Computed values

r²SCAN+rVV10 gives Li2EuSe2 (space group P-3m1) a theoretical density of 4.86 g/cm^3, an energy relative to the most stable decomposition products of 20 meV atom⁻¹ and a cohesive energy of 3.98 eV atom⁻¹.
r²SCAN+rVV10 predicts that Mn5P2Se2 (space group P63mc, hexagonal) has a net magnetic moment μ of 0.0 μB per atom.
HSE06 predicts that SiHTe (space group R-3, rhombohedral) has a computed bandgap of 2.7 eV.
GW (G0W0@r²SCAN) gives RaHfO3 (space group Pm-3m, cubic) (start: r²SCAN) a computed bandgap of 5.7 eV.
r²SCAN with independent particles and HSE06's gap, where absorption reaches 1 per μm predicts that rubidium tetrafluoroborate (space group I41/amd, tetragonal) (gap: HSE06, wavelength: 280, thickness: 500) has a photon energy at which the absorption coefficient reaches 1 μm⁻¹ of 11.03 eV.
PBE predicts that ZrNb2B6 (space group P6/mmm) has an E_f of -0.8 eV atom⁻¹.
r²SCAN gives AcCu3Tc4O12 (space group Im-3) a net magnetic moment μ of 0.0 μB per atom.
r²SCAN gives MnPt7 (space group Fm-3m, cubic) a computed bandgap of 0.0 eV.
r²SCAN+rVV10 predicts that Ti3W2O11Cl2 (space group P21, monoclinic) has a mean atomic volume of 14 Å³ per atom.
r²SCAN gives La2YZr2Si4 (space group P21/c) a maximum magnetic moment on an individual atom of 0.24 Bohr magnetons, a μ_0M of 0.09 T, an absolute value of the spin polarization at E_F of 1 % and an energy advantage of parallel spin alignment over the best alternative arrangement of 4 meV per magnetic atom.
HSE06 gives CsRb2Au3Bi2 (space group R3m) a computed min. direct gap of 1.71 eV.
r²SCAN gives HfTiCo6Be2B2 (space group P6/mmm, hexagonal) (no spin) a shear elastic modulus of 120 GPa and a Young's modulus E of 304 GPa.
r²SCAN gives TiVMn3 (space group P4/nmm, tetragonal) a maximum magnetic moment on an individual atom of 3.28 Bohr magnetons, a μ_0M of 0.00 T and an absolute value of the spin polarization at E_F of 0.0 %.
r²SCAN+U gives CrGeSbO6 (space group P42nm, tetragonal) an E_f of -2.0 eV atom⁻¹.
r²SCAN predicts that Ba2Zn3Si2O9 (space group R3, rhombohedral) has a net magnetic moment μ of 0.0 μB per atom.
r²SCAN predicts that LuSnGe (space group Cmcm, orthorhombic) has a net magnetic moment μ of 0.0 μB per atom.
r²SCAN+rVV10 predicts that P8Cl (space group C2/m, monoclinic) has an E_f of -0.1 eV atom⁻¹.
r²SCAN predicts that KZn4P3 (space group R-3m, rhombohedral) has a theoretical density of 4.10 g/cm^3 and a cohesive energy of 2.52 eV atom⁻¹.
r²SCAN predicts that CsSmSe2 (space group R-3m, rhombohedral) has a theoretical density of 5.39 g/cm^3 and an energy relative to the most stable decomposition products of -87 meV atom⁻¹.
r²SCAN predicts that BaMn3NiP3 (space group P4/nmm, tetragonal) has a theoretical density of 5.20 g/cm^3, a cohesive energy of 4.14 eV atom⁻¹ and a Fermi-level density of states of 0.265 per eV per atom.
HSE06 predicts that Sr2LaInS4 (space group Cmmm, orthorhombic) has a computed bandgap of 1.6 eV.
In experiments on PbSe (phase not stated), the band gap is 0.27 eV (bulk). HSE06 gives lead selenide (space group P4/m, tetragonal) a computed bandgap of 0.5 eV.
r²SCAN predicts that YNi5Si3 (space group Cmcm, orthorhombic) has an E_f of -0.7 eV atom⁻¹.
As measured, RbGeBr3 (perovskite) has a band gap of 2.74 eV. GW (G0W0@r²SCAN) gives rubidium germanium bromide (space group R3m, rhombohedral) (start: r²SCAN) a computed bandgap of 1.9 eV.